Simulation summary

At the PBEsol level, Pt6Si2Ge (P-6) (remark: doubtful: the cell and its end members may not have kept one structure) shows a mixing enthalpy with respect to P-62m Pt2Si and P-62m Pt2Ge of -8.246 meV/atom.